When MgHgZn<sub>3</sub>Te<sub>5</sub> in R3m is calculated with PBEsol, the elastic constant C<sub>13</sub> is 28.51 GPa, the elastic constant C<sub>33</sub> is 81.39 GPa, the elastic constant C<sub>44</sub> is 15.24 GPa, the ν<sub>H</sub> is 0.322, the v<sub>L</sub> (polycrystal) is 3.436 km s⁻¹ and the polycrystalline transverse sound velocity is 1.760 km s⁻¹.
When Ti<sub>3</sub>Cu<sub>2</sub> in I4/mmm (8 GPa) is calculated with BLYP, the atomic volume is 14.6 A^3/atom.
We ran r2SCAN+SOC on Hf2Zr2CN3 in Cmmm and found that its heat of formation is -1.76 eV atom⁻¹.
We ran GFN1-xTB (tight binding) on r-BN in R3m (at 3 GPa) and found that its frequency of the lowest Γ-point optical mode (negative values denote imaginary frequencies) is 618.7 cm⁻¹.